rutile-structured GeO$_{2}$ (110)–Cu (001) interface by r²SCAN+rVV10 with HSE06 band edges -> electron Schottky barrier 1.16 eV
monolayer arsenene on ZrSiSe by r²SCAN+rVV10 -> unrelaxed work of separation W$_{sep}$ 0.261 J/m2, monolayer–substrate separation 3.41 Å, WF of the contact 4.89 eV, vacuum level shift on adding the 2D layer 0.0646 eV
film of MgF$_{2}$ (101) on CuInSe$_{2}$ (101), coincidence cell 2 by r²SCAN+rVV10 with HSE06 band edges -> valence band offset (film relative to the substrate) -5.57 eV, conduction band offset (film relative to the substrate) 3.32 eV
film of Ru$_{2}$Si (100) on CaZn$_{2}$As$_{2}$ (0001) by r²SCAN+rVV10 with HSE06 band edges (remark: this method failed a lab check: a barrier's change between two metals on one substrate) -> electron Schottky barrier 0.722 eV, hole Schottky barrier 0.492 eV
CrRh/amorphous Al$_{2}$O$_{3}$ by DFT-r2SCAN (remark: a learned potential made the glass; this method failed a lab check: effective work function on HfO₂) -> effective workfunction Φ$_{eff}$ 4.42 eV
NbTi$_{5}$C$_{3}$ (C2/m) by DFT-r2SCAN -> shear modulus μ 119 GPa, Young's modulus (Y) 298 GPa
film of Si (111) on SrGd$_{2}$O$_{4}$ (001) by r²SCAN+rVV10 with HSE06 band edges (remark: 4f levels left out) -> valence band offset (film relative to the substrate) 2.14 eV, conduction band offset (film relative to the substrate) -1.83 eV
GeAsSe (001) on ZrGeO$_{4}$ (001) by r²SCAN+rVV10 -> ideal work of separation (W$_{sep}$) 0.422 J/m2, minimum interfacial distance 3.12 Å, interface dipole -0.553 eV